freestanding (101)-oriented Hf0.5Zr0.5O2 thin film 8 cation layers thick, cut from the ferroelectric orthorhombic Pca2_1 phase, P along c, Hf/Zr alternating planes, ε_biax = +1.5%, +P face covered by 1 OH⁻ and −P face by 1 H⁺ per 38 Å² cell by HSE06 on r2SCAN+rVV10 geometries (remark: not checked against measurements; sensitive to the arrangement of H; the k-mesh can miss a band edge) => ionization potential of the positively poled surface 7.68 eV, ionization energy of the negative polar surface 5.93 eV, E_ea (positively polarised face) 3.14 eV, EA of the negatively polarized surface 1.39 eV, calculated energy gap (counting any surface states) 4.54 eV
slab model of the antipolar orthorhombic Pbca ZrO2 (100) surface (free-standing, 6 cation layers), indexed using lattice parameters 10.1, 5.3 and 5.1 Å, applied biaxial strain of -3%, nothing adsorbed by HSE06 on r2SCAN+rVV10 geometries (remark: this method missed its lab check; it may have no barrier to the lower form; only metastable; the k-mesh can miss a band edge) => ionisation energy I from bulk E_v at the face with higher E_vac 8.84 eV, IP (bulk VBM, lower-vacuum-level side) 8.79 eV